Simulation summary

Q: What does DFT-r2SCAN give for orthorhombic SbB₃P₄ (space group Amm2)?
A: The electronic density of states near the Fermi level (within about 0.4 eV) is 0.258 states/eV per atom.

Q: What does DFT-PBE give for monoclinic ordered TiW₀.₅Mo₀.₅Si₂ (space group Pm) (+3% biaxial strain in the (001) plane)?
A: The electronic density of states near the Fermi level (within about 0.2 eV) is 0.444 states/eV per atom, the energy difference ΔE with respect to the unstrained lattice is 23.49 meV per atom and the direction-averaged in-plane stress σ_ip (positive for tension) is 8.655 GPa.